Calculated properties

compound, symmetry, theory, bulk modulus K [GPa]
rhombohedral Sc3B4O, R-3m, r²SCAN, 194
LiLa2Mg3, R-3m, r²SCAN, 33